{"compound": "monoclinic IO8P2Tl", "space_group": "C2/m", "method": "r2SCAN shifted to the HSE06 gap", "refractive index at 589 nm (at 30° from a)": 1.99, "refractive index at 589 nm (along b)": 2.10, "refractive index at 589 nm (at 25° from c)": 2.14}
{"compound": "monoclinic Al3GaN4", "space_group": "Pm", "method": "r2SCAN shifted to the HSE06 gap", "refractive index at 589 nm (along b)": 2.07, "refractive index at 589 nm (along c)": 2.08, "refractive index at 589 nm (along a)": 2.11}